Simulation summary

At the DFT (LDA) level, Sr-substituted polar orthorhombic ZrO2 with Sr on 3.12% of cation sites and 1.56% of the O sites vacant to compensate it ((001) thin film under +3% epitaxial strain, equal biaxial, one Zr31SrO63 SQS supercell, single-domain, Cartesian 1 along the longest lattice vector of the polar cell, 3 along +P with fluorite as the zero of polarization) (remark: not checked against measurements) shows a C44 of 75 GPa, a C55 of 59 GPa and a C66 of 87 GPa.
At the DFT (r2SCAN) level, Sm-substituted polar orthorhombic Hf0.5Zr0.5O2 with Sm on 12.5% of cation sites and 3.12% of the O sites vacant to compensate it (stress-free, one Hf14Zr14Sm4O62 SQS, monodomain, 1 = long axis, 3 = polarization direction with fluorite as the nonpolar reference) (remark: not checked against measurements; the polar phase is strongly distorted) shows a C44 of 68 GPa, a C55 of 61 GPa and a C66 of 78 GPa.